Calculations on a film of Pnma SrY2O4 (001) on Pm-3m SrTiO3 (110) with r2SCAN+rVV10 yield a work of interfacial separation of 1.54 J/m², a shortest interatomic distance across the interface of 1.94 Å and a potential step due to the interface dipole of -0.456 eV.